Calculations on LaCuBN (space group P4/nmm, no. 129) with r2SCAN meta-GGA yield a density of states within about 0.2 eV of the Fermi level of 0.413 states/eV per atom, a shear modulus (Hill average) of 67.35 GPa, a Young's modulus (Hill average) of 173.6 GPa, an elastic constant C11 of 198.2 GPa, an elastic constant C12 of 121.3 GPa and an elastic constant C13 of 92.39 GPa.
Calculations on HfZr$_{2}$Au (space group P4/mmm, no. 123) with DFT (PBEsol) yield a density of states within about 0.2 eV of the Fermi level of 0.767 states/eV per atom, a mean Fermi velocity of 2.660 10⁵ m/s, a shear modulus (Hill average) of 50.42 GPa, a Young's modulus (Hill average) of 133.3 GPa, an elastic constant C11 of 196.2 GPa and an elastic constant C12 of 66.24 GPa.